Simulation summary

the first transition state in the aqueous cleavage of the Si-Sb bond of SiH2(OH)-SbH2 (a cluster model of antimony-doped silicon) by HF2⁻, 3 further explicit waters, etchant at 1 mol/L, associative path; at this point: Si-F forms by ωB97M-V/SMD//B3LYP-D4 (remark: the vibrations don't confirm a saddle) => Si(central)–Sb(leaving) Wiberg index 0.96, intrinsic atomic orbital partial charge on the central silicon atom 0.88 e, charge of the departing Sb atom in the intrinsic atomic orbital basis 0.15 e, Si-F Wiberg bond order (forming bond) 0.14